Computed values

We ran r2SCAN+rVV10 on the surface obtained by adsorbing 10.0 HCl per nm² on bare a-HfO2 (periodic surface cell, 1.20 nm² in area) (remark: a rebuilt layer, which a real surface needn't reach; one patch of a glass that a learned potential made) and found that its back-bond scission count per cell is 10.
When rhodium (Fm-3m) (under uniaxial compression along [111], all other stress components relaxed) is calculated with r²SCAN (remark: run without spin, though a magnetic state lies lower at the highest stress), the Rh–Rh bond length (most elongated bond, 0% compressive strain) is 2.687 Å, the Rh–Rh bond length (most elongated bond, 0.8% compressive strain) is 2.692 Å, the Rh–Rh bond length (most elongated bond, 2% compressive strain) is 2.700 Å, the Rh–Rh bond length (most elongated bond, 4% compressive strain) is 2.714 Å, the Rh–Rh bond length (most elongated bond, 6% compressive strain) is 2.731 Å and the Rh–Rh bond length (most elongated bond, 8% compressive strain) is 2.751 Å.
When the reaction H2* → 2 H* on Al-terminated RuAl(100) precovered with 7.4 Al per nm² (slab area 1.07 × 10⁻¹⁴ cm² per cell) is calculated with RPBE//rev-vdW-DF2, the reverse barrier referenced to the products adsorbed separately is 0.48 eV, the transition-state level on the energy profile, with the gas-phase reactant as zero is 0.83 eV and the transition-state destabilisation relative to the clean surface, both energies referenced to the gas (positive = less stable) is -0.16 eV.
We ran ωB97M-V/C-PCM//B3LYP-D4 on the combined attack of HF and H3O⁺ on a SiF3-OSi(OH)F2 cluster representing SiO2 with Si–O bond rupture in aqueous medium (microsolvated by 3 additional H2O, c(preassociated etchant) = 1 mol/L, associative path) (remark: this method missed its lab check) and found that its ΔG(separated reactants → reactant complex) at 25 °C is 39.8 kJ/mol, its ΔG‡(TS1) vs. separated reactants (Si–F formation, 25 °C) is 57.7 kJ/mol, its ΔG(INT1, adduct) at 25 °C relative to separated reactants is 42.9 kJ/mol, its ΔG‡(TS2) with respect to the separated reactants for Si–O bond formation at 25 °C is 54.7 kJ/mol, its relative Gibbs energy of the adduct INT2 (25 °C, separated reactants as zero) is 49.3 kJ/mol and its Gibbs energy ΔG at 25 °C of the third intermediate (an adduct) referenced to infinitely separated reactants is 46.8 kJ/mol.
We ran GGA-PBEsol on Sn-substituted perovskite BaTiO3 (5 Sn on Ti sites per 8 formula units) (one quasi-random cell, stress-free, space group Amm2, pseudocubic axes a ≤ b ≤ c, single domain at 0 K and fixed strain) (remark: the same calculation in r2SCAN+rVV10 missed its lab check) and found that its smallest eigenvalue of the static dielectric tensor is 26.1, its intermediate principal static dielectric constant is 28.0 and its static dielectric constant εs (largest principal component) is 30.2.
We ran r²SCAN on Li substituting for Ti (Li(Ti)) in delta-titanium nitride (remark: not checked against measurements) and found that its V_rel is -2.1 Å^3, its slope of the defect formation energy versus biaxial strain in the (001) plane (tensile positive) is 61 meV/% and its ∂E_form/∂ε for [100] uniaxial loading with free lateral relaxation, tensile strain positive is 25 meV/%.
We ran PBE0-D3(BJ)//ωB97X-D3(BJ) on the gas-phase ion-pair formation e⁻ + EtCOMe → CH3CO⁺ + C2H5⁻ + e⁻ (parent molecule: 2-butanone) (remark: not checked against measurements) and found that its minimum energy thermochemically required for the reaction at 0 K is 10.87 eV.
We ran harmonic transition-state theory on rev-vdW-DF2 on the reaction of Si2H6* with Cl* to form SiH3SiH2* and HCl* on Si-terminated C49-TiSi2(021) (cell with a < c < b) (remark: this method missed its lab check on barriers; DFT didn't follow the whole path) and found that its log10 of the forward rate constant in s⁻¹ at 200 °C, per site at unit coverages is 4.2, its log10 of the forward rate constant in s⁻¹ at 300 °C, per site at unit coverages is 5.7, its log10 of the forward rate constant in s⁻¹ at 400 °C, per site at unit coverages is 6.7 and its log10 of the reverse reaction rate per site in s⁻¹ at unit coverages and 300 °C is 9.6.
We ran HSE06 on r2SCAN+rVV10 geometries on titanium-doped, cation-deficient GaN, hexagonal BN-like polymorph with planarity enforced, 18.8% dopant and 6.25% compensating vacancies on cation sites (no applied stress, one SQS realization with cell contents Ga36Ti9N48) (remark: not checked against measurements) and found that its E − Ewz is 286.2 meV per formula unit.
When O vacancy close to the Si(001)/Si4O5N2 interface (1.9 Å into the amorphous Si4O5N2 from interface 1, total charge 0, reaction: among the atoms of Si-Si + H2O, a step that breaks Si-Si and O-H and forms Si-H and Si-H) is calculated with HISS (remark: one path at one site in one model; not checked against measurements), the energy difference between final and initial states, E_f − Ei is 0.26 eV.
When an isolated neutral Ag–Ba atom pair (lowest electronic state identified) is calculated with scalar-relativistic r2SCAN, the excitation energy from the lowest to the next electron configuration found at 0.35 Å is 0.81 eV, the excitation energy from the lowest to the next electron configuration found at 0.45 Å is 0.49 eV, the excitation energy from the lowest to the next electron configuration found at 0.5 Å is 0.86 eV, the excitation energy from the lowest to the next electron configuration found at 0.6 Å is 0.52 eV, the excitation energy from the lowest to the next electron configuration found at 0.7 Å is 0.02 eV and the excitation energy from the lowest to the next electron configuration found at 0.8 Å is 0.14 eV.
We ran HSE on HfO2 (polar orthorhombic Pca2₁) doped with Cr on 12.5% of the cation sublattice and charge-balanced by vacancies on 3.12% of O sites (no applied stress, one SQS realization with cell contents Hf28Cr4O62) (remark: not checked against measurements) and found that its arithmetic mean of the Voigt and Reuss bulk moduli is 207 GPa and its shear modulus (Voigt–Reuss–Hill average) is 98 GPa.
We ran r²SCAN on an α-In2Se3-type monolayer of In2S3 (at -2% biaxial strain, in a form with sixfold metals and the middle anion centred (AbCaB), on the polar form's lattice) (remark: not checked against measurements) and found that its energy relative to the polar form is -5.63 meV per 5-atom cell.
When the gas-phase ion-pair formation e⁻ + AlMe2(CF3) → AlMe2⁺ + CF3⁻ + e⁻ is calculated with CCSD(T)//ωB97X-D3(BJ) (remark: not checked against measurements), the minimum energy thermochemically required for the reaction at 0 K is 8.00 eV.
We ran LDA on r2SCAN+rVV10 geometries on a shorted capacitor of tetragonal (P4mm) BaTiO3 (001) between V(001) electrodes (17 cation planes thick, ending in TiO2, bcc V strained to fit the film, abrupt single-domain model) (remark: the same calculation in r2SCAN+rVV10 missed its lab check; the electrode is strained by up to 5.9%; carriers spilled into the film in r2SCAN+rVV10, so barriers and fields reflect a pinned band edge, not the interface; includes any change in the interface's bonding) and found that its n-type Schottky barrier for P away from the electrode relative to P toward it is 0.21 eV.
We ran r2SCAN + spin-orbit coupling on B2 RhAl (Pm-3m) (remark: not checked against measurements) and found that its product of bulk resistivity and electron mean free path, ρ₀λ, for constant mean free path is 17.4 ×10⁻¹⁶ Ω m².
We ran HSE06//r2SCAN+rVV10 on a lone Ta ad-atom directly on AlN(10-10), with no layer in between (remark: the same calculation in r2SCAN+rVV10 missed its lab check on barriers; assumes that the spin changes freely along the path) and found that its lowest hopping diffusion barrier is 0.692 eV and its Ed (hopping, second easiest direction) is 3.017 eV.
We ran PBE0-D3(BJ)//ωB97X-D3(BJ) on gaseous IrO2H2 (name: dihydridodioxoiridium) (remark: not checked against measurements; a ground state's spin is unsure) and found that its adiabatic electron affinity (AEA) is 1.81 eV and its negative-ion vertical detachment energy is 2.49 eV.
When NiSi (Pmmn) (with the a axis shorter than b) is calculated with TASK (remark: not checked against measurements), the ballistic-limit conductance per cross-sectional area, current crossing the (001) plane is 0.579 ×10¹⁵ S/m², the ballistic-limit conductance per cross-sectional area, current crossing the (100) plane is 0.496 ×10¹⁵ S/m², the ballistic-limit conductance per cross-sectional area, current crossing the (010) plane is 0.475 ×10¹⁵ S/m², the ballistic-limit conductance per cross-sectional area, current crossing the (110) plane is 0.492 ×10¹⁵ S/m², the ballistic-limit conductance per cross-sectional area, current crossing the (101) plane is 0.557 ×10¹⁵ S/m² and the ballistic-limit conductance per cross-sectional area, current crossing the (011) plane is 0.533 ×10¹⁵ S/m².
We ran LAK on r2SCAN geometries on nitrogen-doped germanium (Fd-3m) with a substitutional dopant concentration of 2.0×10²⁰ cm⁻³ (0.463 at.%) (neutral dopants on a regular lattice, r2SCAN cell of the dopant-free crystal, SOC off, L valley used for the CBM) (remark: not checked against measurements) and found that its ratio of doped to pristine conduction band velocity where EF would lie with one electron per dopant, corrected for the array's zone folding is 0.80, its conduction-band spectral weight after unfolding, at the energy one electron per impurity atom would reach is 79 %, its fraction of conduction-band weight on nitrogen at the level one electron per dopant would fill to is 1.8 % and its projection of the pristine host conduction band onto the atom the dopant replaces, at the Fermi energy assuming one electron per dopant is 0.5 %.
We ran GGA-PBEsol on C interstitial at the asymmetric 86° (8 -9 1 5)/(4 -3 -1 -15) grain boundary in hcp Ru (MLIP stability rank 44/84 (rank 1 most stable), solute coverage 0.97 atoms/nm²) (remark: not checked against measurements) and found that its E_seg relative to the most stable site in bulk Ru (negative if bound) is -0.60 eV.
When Nb substituting for Al (Nb(Al)) in alpha-alumina (charge state +2, free-carrier scattering neglected, defect concentration 1 × 10²⁰ cm⁻³, directionally averaged) is calculated with r2SCAN + T-matrix and Boltzmann transport (remark: this method missed its lab check on dopants that give free carriers; the defect's scattering is probably a little low; may not be converged in the phonon mesh), the phonon thermal conductivity degradation (T = 300 K) is 29 % and the increase in inverse thermal conductivity at room temperature is 10 m K/kW.
We ran PBEsol ΔSCF on r2SCAN+rVV10 geometries on a Nb atom (bonded to 5 Cl) of gaseous niobium pentachloride (NbCl5) (free molecule) (remark: its lab check passed, but lacked some of these elements; its calibration, in a metal, may not carry over; less sure for a transition metal in a compound) and found that its Nb 3d5/2 binding energy (referenced to the vacuum level, calibrated to one measured line) is 214.13 eV.
We ran r²SCAN on B substituting for Si at the (110) stacking fault in molybdenum disilicide (I4/mmm) (displacement vector 1/4[1-11]) and found that its Bader charge on B at the site closest to the fault plane is -0.56 e, its shortest interatomic distance from B at the site adjacent to the fault plane (closest site) is 2.374 Å, its boron Bader net charge away from the fault (bulk-like site) is -0.56 e, its dNN(B) far from the fault is 2.376 Å and its ΔV_rel at a site remote from the fault plane is -5.2 Å^3.